{"formula": "Pb₂SrBaO₆", "sg": "Imm2, #44", "case": "+3% shear strain between [100] and [010]", "xc": "WC", "directionally averaged hole effective mass (harmonic mean) [m₀]": 2.073, "elastic strain energy [meV/atom]": 1.187, "shear stress component [GPa]": 0.829}
{"formula": "Sn₃Si₅", "sg": "C2/c, #15", "xc": "GGA-PBEsol", "directionally averaged hole effective mass (harmonic mean) [m₀]": 0.157}
{"formula": "CSi₅N₈", "sg": "F-43m, #216", "xc": "rSCAN", "remark": "doubtful", "directionally averaged hole effective mass (harmonic mean) [m₀]": 0.697}
{"formula": "In3GaP4", "sg": "P3m1", "xc": "GGA-PBEsol", "directionally averaged hole effective mass (harmonic mean) [m₀]": 0.154}
{"formula": "PbGeC₂", "sg": "P3m1, #156", "xc": "GGA-PBEsol", "remark": "doubtful: the gap is so narrow that the bands may be inverted", "directionally averaged hole effective mass (harmonic mean) [m₀]": 0.117}
{"formula": "Sb4Se3S3", "sg": "Pmn21", "case": "-1.6% biaxial strain in the (010) plane", "xc": "PBE+D3(BJ)", "directionally averaged hole effective mass (harmonic mean) [m₀]": 1.107, "elastic strain energy [meV/atom]": 3.507, "average in-plane normal stress (+ tensile, − compressive) [GPa]": -1.404}
{"formula": "Li8TiO6", "sg": "R-3", "xc": "GGA-PBEsol", "directionally averaged hole effective mass (harmonic mean) [m₀]": 1.161}
{"formula": "Sc2In2AlN5", "sg": "Cm", "xc": "GGA-PBEsol", "remark": "doubtful", "directionally averaged hole effective mass (harmonic mean) [m₀]": 0.712}
{"formula": "Zr₃SiO₈", "sg": "Pmmm, #47", "xc": "r²SCAN", "directionally averaged hole effective mass (harmonic mean) [m₀]": 1.127}
{"formula": "Al₄GaSb₅", "sg": "R3m, #160", "case": "+1.5% biaxial strain in the (0001) plane", "xc": "GGA-PBE", "remark": "doubtful: the gap is so narrow that the bands may be inverted", "directionally averaged hole effective mass (harmonic mean) [m₀]": 0.088}
{"formula": "W2Mo2S7Se", "sg": "P3m1", "case": "+2% biaxial strain in the (0001) plane, other dimensions held", "xc": "PBE+D3(BJ)", "remark": "doubtful: the gap is so narrow that the bands may be inverted", "directionally averaged hole effective mass (harmonic mean) [m₀]": 0.791}
{"formula": "InHF₂", "sg": "P4/mmm, #123", "xc": "GGA-PBEsol", "directionally averaged hole effective mass (harmonic mean) [m₀]": 0.571}